Simulation summary

Formula; System; Theory; Remark; Result
Al₂O₃ film on the Al₀.₂₅Ga₀.₇₅N(0001) substrate; "Al atom (bonded to 1 O at 1.76 Å, 2 N at 1.85 to 1.87 Å and 1 F at 1.91 Å; bonded to the added F; 0.8 Å into the Al0.25Ga0.75N from the interface at the Ga face (0001) of Al0.25Ga0.75N) at an N vacancy with added F (charge +2; 1.4 Å into the Al0.25Ga0.75N from the interface at the Ga face (0001) of Al0.25Ga0.75N) in a stack"; PBEsol ΔSCF on HSE06 geometries; "atoms' shifts narrowly missed their lab check; one small model of the interface; the glass has partly ordered; the frozen core made Al's shifts 12% off in test molecules"; "Al 2p BE shift (reference: mean line position inside defect-free Al₀.₂₅Ga₀.₇₅N) 1.73 eV; Al 2p core-level shift in the initial-state approximation, relative to the average for atoms inside the Al₀.₂₅Ga₀.₇₅N in the absence of the defect 1.41 eV; final-state contribution to the Al 2p binding-energy shift relative to the mean line inside defect-free Al₀.₂₅Ga₀.₇₅N 0.32 eV"
gas-phase dissociative ionization e⁻ + SnH3(NEt2) → SnH2(NEt2) + H⁺ + 2 e⁻; -; CCSD(T)//ωB97X-D3(BJ); not checked against measurements; thermochemical threshold at 0 K 16.64 eV